First-principles data

Q: What does harmonic transition-state theory on rev-vdW-DF2 give for AlF₂* → AlF* + F* on the Al-terminated Ni₂Al₃(10-11) surface (remark: this method missed its lab check on barriers)?
A: The log10 of the forward rate constant in s⁻¹ at 200 °C is 8.1, the log10 of the forward rate constant in s⁻¹ at 300 °C is 8.9, the log10 of the forward rate constant in s⁻¹ at 400 °C is 9.5 and the log10(k_rev/s⁻¹) at 300 °C, per site at unit coverages is 6.6.

Task: estimate the r²SCAN+rVV10 result for the reaction InCH3(g) + H* → InH(CH3)* (insertion in a surface bond) at a surface N atom on H-covered AlN(000-1) surface (H atop 3 of 4 outermost atoms, 1.00 nm² lateral cell) (remark: charges from the smooth valence density).
Answer: net Bader charge on the gas-derived atoms at the transition state 0.54 e and Q_Bader (gas-derived atoms, adsorbed products) 0.88 e

Q: What does HSE06 on r²SCAN geometries give for an In atom (bonded to 6 O; 2.75 Å from the defect) at interstitial H (charge -1; as a hydroxyl; nearest metals Zn at 2.5 Å, In at 2.5 Å, Zn at 2.5 Å, Zn at 2.6 Å and In at 2.7 Å) in amorphous In-Ga-Zn oxide (In:Ga:Zn = 2:1:3) (remark: such values missed their lab check, which had only other elements; a learned potential made the glass; it may ionize in a larger cell; metals trap two of the electrons, and in HSE06 such forms are almost never as stable as charge +1; the sign means little, as η is near 1)?
A: The quadrupole coupling constant C_Q of ¹¹⁵In is 223 MHz.

Task: estimate the PW6B95-D3(BJ)//ωB97X-D3(BJ) result for the NbH₂F₃···AlH₂F product complex formed by gas-phase ligand exchange between NbHF₄ and AlH₃ (spin multiplicity 1) (remark: not checked against measurements).
Answer: 298 K enthalpy referenced to the isolated reactants -171.2 kJ mol⁻¹

Task: estimate the r²SCAN-D4/SMD//B3LYP-D4 with no outer waters result for the one-electron reduction of aqueous [WOF₄(H₂O)]⁻, with uptake of one H⁺, to [WF₄(OH)(H₂O)]⁻ (remark: the same calculation in ωB97M-V/SMD missed its lab check; the method's mean absolute error on like measurements is 0.26 V).
Answer: standard reduction potential on the SHE scale -1.16 V

Task: estimate the HSE06 on r²SCAN geometries result for an O atom (bonded to 3 Ga; 3.23 Å from the defect) at interstitial H (charge -1; as H on metal; nearest metals Ga at 1.7 Å, Ga at 1.8 Å, Ga at 2.8 Å, Ga at 3.0 Å and Ga at 3.6 Å) in amorphous Ga-Zn oxide (Ga:Zn = 5:1) (remark: such values missed their lab check; a learned potential made the glass; usually not the lowest form at this charge; includes a lasting rearrangement of the glass).
Answer: oxygen-17 quadrupolar coupling C_Q 5.06 MHz

Task: estimate the HSE06 ΔSCF on r²SCAN+rVV10 geometries result for a C atom (in CH3; bonded to 3 H, and to Si of the surface) of reacted InMe3 (split into C2H6BrIn (with Br from the slab, with no bond to the surface) and CH3 (on Si)) on Br-terminated Si(100)-(2×1) (one Br per dimer atom) (surface coverage 0.85 nm⁻²) (remark: not checked against measurements; other products may be lower).
Answer: EB(C 1s) − EB(C 1s, C bonded to 3 H and In in gas-phase InMe3) -0.81 eV

Q: What does dielectric-dependent r²SCAN hybrid on r²SCAN geometries give for the undissociated screw dislocation in GaAs (F-43m, cubic) (Burgers vector 1/2⟨110⟩, line along ⟨110⟩, core structure: glide set, reconstructed with a double period, dipole array with cores 20 Å apart) (remark: the same calculation in r2SCAN missed its lab check; the lowest core is split in two, so its energy depends on the cell)?
A: The ΔE_core per unit dislocation length, referenced to the core configuration most stable in r2SCAN is 0.039 eV/Å.

Task: estimate the PBEsol on HSE06 geometries result for Mg on Ga's site next to a vacancy of P in zinc-blende GaP (F-43m) (charge -3, spin 1/2, about Cs symmetry).
Answer: N↑ − N↓ summed over all Ga atoms 0.53 electrons, N↑ − N↓ summed over all Mg atoms 0.06 electrons and N↑ − N↓ summed over all P atoms 0.41 electrons

Task: estimate the HSE06 result for an indium–oxygen divacancy in bixbyite In₂O₃ (In site type: 6 × O at mean 2.19 Å, spin polarization 2 μB at q = +3 and 1 μB at q = +2) (remark: the same atoms are lower as another defect; the host also self-traps holes; such barriers missed their lab check, and real ones can be far lower).
Answer: height of the crossing point above the initial-state minimum in the configuration coordinate diagram, hole capture at q = +2 0.11 eV and ΔEb for h⁺ capture (Marcus), initial charge state +2 0.11 eV

Q: What does B3LYP-D4/C-PCM give for the reaction of the OH⁻ anion with Sn(OH)–OSnOH (model compound for SnO) that cleaves the Sn–O linkage in water (3 additional explicit water molecules, 1 M etchant, hydrolysis) (remark: this method missed its lab check; rough, as its top isn't a saddle; the metal has fewer neighbors than in many solids, so may react far more easily than its film; the metal may hold too few waters; ωB97M-V's barriers on metals are below measured ones; forms with a further bridge, which can be much lower, were left out)?
A: The increase in Gibbs energy at 25 °C across the pair of points setting the barrier in ωB97M-V is 31.8 kJ mol⁻¹.

Task: estimate the PBEsol result for a 2-atom Sb nanocluster on the (0001) face of 4H-SiC, with one hydrogen atom bound to each outermost silicon atom (lowest-energy geometry found, no chemical reaction with the support) (remark: the same calculation in r2SCAN+rVV10 missed its lab check; rests on an intact structure that is metastable against reacting with the surface).
Answer: average adatom–adatom binding energy per atom of the cluster, isolated-adatom reference (positive = attractive) 1.72 eV and single-atom removal energy, referenced to an isolated adatom on the surface 3.43 eV

Q: What does PBEsol on r²SCAN geometries give for substitutional Be on the Hf site in amorphous Hf₄₁Si₁₁N₄₈ (site-averaged) (remark: not checked against measurements; a learned potential made the glass)?
A: The substitutional energy with respect to bulk beryllium and bulk hafnium is 2.23 eV.

Task: estimate the r²SCAN+rVV10 result for a single Zr adatom on Mo(100) (remark: this method missed its lab check on metal adatoms; the slab's magnetism may be an artefact).
Answer: E_ads (vs. isolated atom, negative = bound) -6.459 eV

Task: estimate the r2SCAN result for an O atom (neighbours Ga at 1.80 Å (which has 4 O), Ga at 1.89 Å (5 O), Ga at 1.97 Å (5 O)) in In-Ga-Zn oxide (amorphous, 1:2:1 metal atomic ratio) (pristine, quenched model 8) (remark: not checked against measurements; a learned potential made the glass).
Answer: O 1s binding energy shift in the initial-state approximation, relative to the O mean in the pristine film -0.05 eV

Q: What does ωB97M-V/SMD//B3LYP-D4 give for water attack facilitated by NH₃(aq) on the SiN_x model cluster Si(NHSiH₃)₂(NH₂)-NHSiH₃ with rupture of the Si–N bond (3 added explicit waters, c(etchant) = 1 mol/L, along the associative path) (remark: this method missed its lab check)?
A: The ΔGRC relative to isolated reactants (T = 25 °C) is 22.2 kJ mol⁻¹, the Gibbs free energy of the first transition state (Si-O bond formation and H transfer) relative to the separated reactants at 25 °C is 66.5 kJ mol⁻¹, the ΔG(INT1, adduct) at 25 °C relative to separated reactants is 65.8 kJ mol⁻¹, the free energy of the hydrogen-transfer transition state TS2 with respect to the isolated reactants at 25 °C is 69.9 kJ mol⁻¹, the free energy of intermediate 2 (an adduct) with respect to the isolated reactants at 25 °C is 9.4 kJ mol⁻¹ and the G_rel of the 3rd TS (H transfer, T = 25 °C, zero at separated reactants) is 64.0 kJ mol⁻¹.

Q: What does HSE06 on r²SCAN+rVV10 geometries give for the polar orthorhombic Pca21 phase of HfO₂ in which yttrium replaces 6.25% of the cations, filling consecutive cation planes normal to c one at a time, and 1.56% of the oxygen atoms are removed for charge balance (zero stress, Hf₃₀Y₂O₆₃ supercell, homogeneous switching via Pbcm with O atoms crossing the cation planes) (remark: not checked against measurements)?
A: The polarization switching barrier is 184.6 meV per formula unit.

Q: What does r2SCAN give for an O atom (bonded to 3 In and 1 Zn; 2.70 Å from the defect) at an O vacancy holding one H (charge -1; as H on metal; the missing O was bonded to 3 In and 1 Zn; nearest metals Zn at 2.1 Å, In at 2.3 Å, In at 2.5 Å, In at 2.5 Å and In at 2.8 Å) in low-density non-crystalline InGaZnO₄ (mass density 5.53 g/cm³) (remark: not checked against measurements; a learned potential made the glass; it may ionize in a larger cell; metals trap two of the electrons, and in HSE06 such forms are almost never as stable as charge +1; without the cell's charged background, about 0.2 eV higher per unit of positive charge; with the core hole its sign may differ)?
A: The O 1s binding energy shift in the initial-state approximation, relative to the O mean in the pristine film is 0.28 eV and the initial-state contribution to the O 1s binding energy shift, referenced to the same atom with no defect present is 0.04 eV.

Task: estimate the PBEsol ΔSCF on r²SCAN+rVV10 geometries result for a surface Hf atom (bonded to 6 O, and to O of the adsorbate; 1.3 Å below the adsorbate-free surface's top heavy atom) beside reacted SiMe3(OH) (split into C3H9OSi (on Hf) and H (on O)) on clean m-HfO₂(-111) (surface coverage 0.76 nm⁻²) (remark: its lab check passed, but had no case like this; other products may be lower; less sure for a transition metal in a compound).
Answer: Hf 4f7/2 CLS relative to the substrate component -0.26 eV

Task: estimate the rev-vdW-DF2 result for the dissociation of SiH₃I* into SiH₃* and I* on the Si-terminated HfSi(210) surface (lattice parameters b < c < a) (remark: this method missed its lab check; it probably has a faster way to split; no saddle was found on the path).
Answer: barrier along the proposed path, relative to the adsorbed reactant 0.00 eV and highest energy on the proposed pathway, relative to the vapour-phase reactant -1.96 eV

Task: estimate the DD-PBE0 on HSE06 geometries result for a F dopant on an O site neighboring a Mg dopant on a Ti site in rutile TiO₂ (P4₂/mnm, tetragonal) (defect charge 0, electron spin 1/2, point symmetry ~C1) (remark: this charge is never the stable one).
Answer: N↑ − N↓ summed over all F atoms 0.00 electrons, N↑ − N↓ summed over all Mg atoms 0.00 electrons, N↑ − N↓ summed over all O atoms 1.07 electrons and N↑ − N↓ summed over all Ti atoms -0.06 electrons

Q: What does HSE06 give for an Al dopant on a Zr site neighboring a Si dopant on a Hf site in ordered Hf₀.₅Zr₀.₅O₂ (Pc, monoclinic) (ordered alloy, lowest-energy configuration for each charge state) (remark: not checked against measurements)?
A: The min eig(Pij), elastic dipole tensor, q = -1, EF − E_VBM = 0 (positive for expansion) is -20.7 eV, the middle of the three eigenvalues of the elastic dipole P, charge state q = -1, Fermi level pinned at the VBM, P > 0 for expansion is -7.0 eV and the largest principal value of the elastic dipole tensor in charge state -1 with the Fermi level at the VBM (positive for lattice expansion) is 1.3 eV.

Q: What does r²SCAN+rVV10//rev-vdW-DF2 give for the reaction 5 HfN(s) + Hf(N(CH3)2)3Cp(g) → 2 Hf3N4(s) + 21/4 C(s) + 23/4 CH4(g) (remark: this method missed its lab check, putting depositions too far uphill)?
A: The electronic energy change of the reaction, ΔE is -7.93 eV, the Gibbs free energy of reaction at 200 °C and 1 bar partial pressure of each gas is -10.89 eV, the Gibbs free energy of reaction at 300 °C and 1 bar partial pressure of each gas is -11.41 eV and the Gibbs free energy of reaction at 400 °C and 1 bar partial pressure of each gas is -11.92 eV.

Q: What does r2SCAN give for an extra V atom in amorphous TaC (relaxed from the largest voids, mean over sites) (remark: a learned potential made the glass)?
A: The net Bader charge on V in the relaxed resting position is 1.18 e, the volume of the Bader basin of V at its resting site is 9.7 Å³, the magnetic moment of V at rest (not at a saddle point) is 0.2 Bohr magnetons and the nearest-neighbor distance of V in the relaxed structure is 2.03 Å.